First-principles data

HSE06 ΔSCF on r2SCAN+rVV10 geometries predicts that a C atom (bonded to O and 2 C) of intact adsorbed hexafluoroacetylacetone (enol) on bare monoclinic HfO2(-111) (coverage 0.76 per nm²) (remark: its lab check passed, but had no case like this; at best metastable, as a reacted form is lower) has a core-level C 1s binding energy (from the vacuum level of the adsorbate-free surface, calibrated to one measured line) of 292.40 eV.
r2SCAN meta-GGA gives elemental silicon (space group Fd3̄m, #227) (stretched along [100] with all other stress components relaxed to a constant 4 GPa hydrostatic pressure, stress and strain in excess of their hydrostatic values) a volume change (at 15% tensile strain) of 7.5 %, a volume change (at 17.5% tensile strain) of 8.9 %, a volume change (at 20% tensile strain) of 10.4 %, a volume change (at 22.5% tensile strain) of 11.8 %, a volume change (at 25% tensile strain) of 12.0 % and a volume change (at 27.5% tensile strain) of 11.1 %.